Calculated properties

[PET-OMat-S (machine-learned potential)] NiAg2Cu4 (I4mm), at 12 GPa: volume = 12.4 Å3/atom
[HSE06@PBE] GeSi2 (Cm): calculated VBM–CBM gap = 1.03 eV